Simulation summary

| Compound | Space group | Case | Method | Remark | Result |
|---|---|---|---|---|---|
| Ta3S2 | Aem2 | W substituting for Ta (site 4 of 4), 1 in 24 | DFT (LDA) | doubtful: it includes the strain energy of another functional's geometry | substitution energy 1.11 eV |
| CMo2NTi2 | I-4m2, tetragonal | (100)-oriented surface, 8.5 Å thick film | DFT-r2SCAN | - | density of states within about 0.2 eV of the Fermi energy 0.660 states/eV per atom |
| CaPtGa | Pnma | (010) surface, 4.4 Å film | r2SCAN+SOC | doubtful | density of states within about 0.2 eV of the Fermi energy 0.341 states/eV per atom |
| Sc3AlN4 | P-43m | neutral Ar interstitial, 32-atom cell, from the pure elements | revTPSS | doubtful: it includes the strain energy of another functional's geometry | E_f 5.41 eV |
| PTe2Ti2 | R-3m, rhombohedral | 2D sheet, 3-layer stack | optB88-vdW | - | energy of cleavage 0.39 J/m² |
| Al2MgS2Se2 | R-3m, rhombohedral | gold-for-magnesium substitution, biaxially strained by -2.4% in the ordered crystal's own (0001) plane, 1 out of 4 | PBE+D3(BJ) | - | unit-cell parameter a 3.694 Å; cell length c 37.93 Å; average nearest-neighbor distance at the 6-coordinate dopant site 2.578 Å; relative change in volume per atom 0.328 % |
| InGaAlP3 | Imm2 | (010) surface, 7.9 Å film | HSE06@PBE | - | ionisation energy 5.81 eV |
| cadmium(II) telluride (CdTe) | - | bismuth-for-tellurium substitution, substituted fraction x = 1/16 | DFT-PBEsol | - | unit-cell parameter a 6.498 Å; average nearest-neighbor distance at the 4-coordinate dopant site 2.813 Å; relative change in volume per atom 0.281 % |
| InGaSb2 | P3m1 | (11-20) surface, 6.7 Å film | r2SCAN+rVV10 | - | E_vac − E_CBM 4.46 eV |
| lithium metaniobate (LiNbO3) | - | (0001)-oriented film, ≈9 Å thick, Li → Na substitution at the outermost Li sites | DFT (LDA) | - | nearest-neighbor distance averaged over all atoms 1.930 Å; geometric thickness (center to center of the outermost atoms) 8.570 Å; distance from a substituent to the closest unsubstituted atom of the slab 2.157 Å |
| GeO8Si3 | Cmmm, orthorhombic | neutral oxygen monovacancy (site 1 of 3), 24-atom cell, chemical potentials of the pure elements | DFT-r2SCAN | doubtful | E_f 6.91 eV |
| As2Ga2InP | Imm2, orthorhombic | (100)-oriented surface, 8.1 Å thick film | DFT-PBE | - | computed Eg (direct) 1.226 eV |
| AsPRu4 | P4mm, tetragonal | zinc-for-arsenic substitution, substituted fraction x = 1/4 | DFT-PBEsol | - | substitution energy 1.14 eV |
| alpha-GeTe | R3m | neutral Te vacancy, under +1.6% of biaxial strain in the (0001) plane, 32-atom cell, Ge-rich | vdW-DF | doubtful: it includes the strain energy of another functional's geometry | E_f 1.34 eV |
| Si2N2O | Cmc21 | neutral N vacancy, 30-atom cell | DFT-PBE | - | total magnetization of the cell 1 μB; maximum spin magnetic moment on a single atom 0.339 μB |
| GaAlAsSb | P3m1 | - | PET-OMat-S+D3(BJ) (machine-learned potential) | - | elastic constant C44 26.42 GPa; Poisson's ratio from the Hill-averaged bulk and shear moduli 0.273; Vickers hardness (empirical model) 4.759 GPa |
| GeS2Sn | Cm, monoclinic | (010)-oriented surface, 7.9 Å thick film | DFT (LDA) | - | ionisation energy 5.00 eV |
| zinc metasilicate (ZnSiO3) | C2/m, monoclinic | - | DFT-PBE | doubtful | mh* (harmonic average over directions) 1.139 m_e |
| SSe5W3 | - | 2D sheet | DFT-PBEsol | - | unit-cell parameter a 5.626 Å; geometric thickness (center to center of the outermost atoms) 3.396 Å |
| In3P2Sb | P3m1, trigonal | selenium-for-antimony substitution, substituted fraction x = 1/4 | DFT-PBEsol | doubtful | substitution energy -0.66 eV |
| Hf4Se10Zr | C2/m, monoclinic | 2D sheet, 1-layer-thick film | DFT-r2SCAN | - | ionisation energy 5.91 eV |
| CGeSi2 | I2_12_12_1, orthorhombic | - | DFT-PBEsol | - | Hill shear modulus 90.35 GPa; Young's modulus E in the Hill approximation 219.9 GPa; ΔH_mix relative to Si3Ge (P-4m2) and GeC3 (P-4m2) -54.41 meV atom⁻¹ |
| AsMg6PSb2 | C2/m, monoclinic | - | PET-OMat-S (machine-learned potential) | - | Hill shear modulus 23.36 GPa; Young's modulus E in the Hill approximation 59.46 GPa; maximum zone-centre vibrational frequency of the computational cell 324.0 cm-1 |
| O4PbSn3 | Amm2, orthorhombic | 2D sheet, 2-layer stack | PBE+D3(BJ) | - | nearest-neighbor distance averaged over all atoms 2.219 Å; geometric thickness (center to center of the outermost atoms) 7.316 Å; average layer spacing d_avg 4.909 Å |
| AsB2GaSb2 | P3m1, trigonal | - | DFT (LDA) | - | density of states within about 0.4 eV of the Fermi energy 0.171 states/eV per atom |
| AlAs2Ga | P1, triclinic | sulfur-for-arsenic substitution (site 4 of 4), substituted fraction x = 1/16 | DFT-r2SCAN | - | unit-cell parameter a 4.039 Å; b lattice parameter 6.917 Å; cell length c 6.919 Å; average nearest-neighbor distance at the 4-coordinate dopant site 2.467 Å; relative change in volume per atom -0.012 % |
| C4Ta3Zr | P2_1/m, monoclinic | neutral tantalum monovacancy (site 2 of 3), supercell of 32 atoms | DFT-r2SCAN | - | density of states within about 0.4 eV of the Fermi energy 0.228 states/eV per atom |
| AlAsIn2Sb2 | P3m1, trigonal | (11-20)-oriented surface, 8.9 Å thick film | DFT-PBE | - | computed Eg (direct) 1.040 eV |
| Mo2NbS8W | P1, triclinic | neutral sulfur monovacancy (site 1 of 8), 24-atom cell, chemical potentials of the pure elements | r2SCAN+D3(BJ) | - | E_f 3.73 eV |
| C4Hf3Nb | R-3m, rhombohedral | phosphorus-for-carbon substitution (next to 6 Hf), substituted fraction x = 1/16 | DFT-PBE | - | substitution energy 0.83 eV |
| Al2Cu | P-3m1 | (11-20) surface, 5.7 Å film | DFT (LDA) | - | work function Φ 4.60 eV |
| PtPd3Ni2Si3 | Amm2 | - | DFT-PBEsol | - | Debye temperature derived from elastic moduli 367.6 K |